DFT results

1. W (Im3̄m), atomic Cl_ads on the (110) face, (5 4 1̄) vicinal slab, no reconstruction, steps ∥ [11̄1], terraces 11.6 Å across, 1 Cl/8.2 Å of step, step adsorption with W coordination of 2 (terrace) and 1 (step foot): GGA-PBEsol height relative to the unrelaxed step edge -0.35 angstrom, lateral position relative to the bulk-terminated step edge (lower-terrace side positive) 3.23 angstrom, shortest Cl-W interatomic distance 2.44 angstrom
2. Mo (Im3̄m), foreign Au atom on the (110) crystal face, Au adatom at the step of unreconstructed vicinal (5 4 1̄), 11.5 Å wide terraces, one Au every 8.1 Å along the [11̄1] step direction: GGA-PBEsol height relative to the unrelaxed step edge -0.09 angstrom, lateral position relative to the bulk-terminated step edge (lower-terrace side positive) 2.47 angstrom, shortest Au-Mo interatomic distance 2.64 angstrom